We ran vdW-DF2 on ZrIrCoAl (F-43m) and found that its total magnetic moment per atom is 0.25 μB per atom.

We ran SCAN on MnIrCoGe (F-43m) (at 6 GPa) and found that its total magnetic moment per atom is 1.25 μB per atom.

When L12 MnPd₃ (Pm-3m, #221) is calculated with PBEsol, the total magnetic moment per atom is 1.12 μB per atom.

We ran r2SCAN on NaFeO₆Cl (P312, #149) and found that its total magnetic moment per atom is 0.22 μB per atom.

When Cs₂PuBr₅Cl (Cm, #8) is calculated with PBEsol+U, the total magnetic moment per atom is 0.44 μB per atom.

When Ca2VO3 (Immm) is calculated with PBEsol+U+SOC, the total magnetic moment per atom is 0.00 μB per atom.

We ran rVV10 on NbMo₃Se₂Te₆ (P3m1, #156) and found that its total magnetic moment per atom is 0.04 μB per atom.

When LaFeF₆ (Fm-3m, #225) (-1.6% equibiaxial strain in (110)) is calculated with PBEsol+U, the total magnetic moment per atom is 0.62 μB per atom.

When VSe (P6₃/mmc, #194) (+2% [0001] uniaxial strain, lateral dimensions fixed) is calculated with r2SCAN (remark: not the ground state), the total magnetic moment per atom is 1.50 μB per atom.

We ran SCAN on MnZn₂CoSe₄ (P-42m, #111) (uniaxial [001] strain of -0.75%) and found that its total magnetic moment per atom is 1.00 μB per atom.

We ran r2SCAN on Hf₄CoAg (P4/mmm, #123) and found that its total magnetic moment per atom is 0.18 μB per atom.

When GdLaO₂ (C2/m, #12) is calculated with r2SCAN, the total magnetic moment per atom is 1.74 μB per atom.